Computed values

With AM05, we obtain for a neutral tin-on-cadmium antisite defect in SnCdK2 [Cmcm] (32-atom supercell) (remark: doubtful: the moment doesn't fit the electron count, so bands are partly filled on this k-mesh) a total magnetic moment per cell of 1.128 μ_B and a largest local magnetic moment (spin contribution) of 0.138 μ_B. With r2SCAN+rVV10, we obtain for selenium substituting for vanadium in high-pressure δ-vanadium pentoxide (1/8 substitution) a total magnetic moment per cell of 1 μ_B and a largest local magnetic moment (spin contribution) of 0.120 μ_B. Calculations on Eu substituting for K in KTlCl2 [R3m] (1 in 7) with DFT-PBEsol yield a total magnetic moment per cell of 7.915 μ_B and a largest local magnetic moment (spin contribution) of 6.818 μ_B. With DFT-r2SCAN, we obtain for a neutral hydrogen monovacancy in magnesium iron hydride [Fm-3m] (36-atom supercell) a total magnetic moment per cell of 1 μ_B and a largest local magnetic moment (spin contribution) of 0.573 μ_B. Calculations on a neutral arsenic monovacancy in Rh7Yb4As6 [Im-3m] (34-atom supercell) with optPBE-vdW (remark: doubtful; 4f moments left out) yield a total magnetic moment per cell of 0.000 μ_B. With r2SCAN+rVV10, we obtain for Mg substituting for Fe in Fr2NaFeCl6 [Fm-3m] (1 in 4) a total magnetic moment per cell of 14.02 μ_B and a largest local magnetic moment (spin contribution) of 3.987 μ_B. Calculations on a neutral rhenium monovacancy in ReRb2Br6 [Fm-3m] (36-atom supercell) with DFT-r2SCAN (remark: not the ground state; doubtful) yield a total magnetic moment per cell of 5 μ_B. Calculations on strontium substituting for scandium (site 1 of 3) in Al4GaSc3N8 [Cm] (1/6 substitution) with SCAN+rVV10 yield a total magnetic moment per cell of 0.999 μ_B and a largest local magnetic moment (spin contribution) of 0.395 μ_B. With DFT-PBEsol, we obtain for cadmium substituting for scandium in Mn2Sc2O7 [Fd-3m] (1/8 substitution) a total magnetic moment per cell of 23 μ_B and a largest local magnetic moment (spin contribution) of 2.540 μ_B. With DFT-r2SCAN, we obtain for Mg substituting for Na in monoclinic NaOH [P21/m] (1 in 8) (remark: doubtful) a total magnetic moment per cell of 0.125 μ_B and a largest local magnetic moment (spin contribution) of 0.003 μ_B. With DFT-HSE06, we obtain for Co substituting for Fe in Sr3RuFe2O9 [P-3m1] (1 in 6) a total magnetic moment per cell of 31 μ_B and a largest local magnetic moment (spin contribution) of 3.915 μ_B. With DFT-PBEsol, we obtain for gallium substituting for cobalt in D019 Co3W (8.33% Ga doping) a total magnetic moment per cell of 0.001 μ_B and a largest local magnetic moment (spin contribution) of 0.000 μ_B. With DFT-PBEsol, we obtain for magnesium substituting for sodium in cubic NaO3Cl (1/8 substitution) a total magnetic moment per cell of 1 μ_B and a largest local magnetic moment (spin contribution) of 0.077 μ_B. With DFT-r2SCAN, we obtain for a neutral arsenic monovacancy (site 4 of 6) in Al7PAs6 [R3m] (42-atom supercell) a total magnetic moment per cell of 1 μ_B and a largest local magnetic moment (spin contribution) of 0.086 μ_B. With DFT-PBEsol, we obtain for phosphorus substituting for oxygen in aluminum niobate [F-43m] (1/16 substitution) a total magnetic moment per cell of 1 μ_B. Calculations on a neutral manganese monovacancy (site 2 of 2) in manganese(II,III) oxide [I41/a] (28-atom supercell) with AM05 yield a total magnetic moment per cell of 5 μ_B and a largest local magnetic moment (spin contribution) of 4.308 μ_B.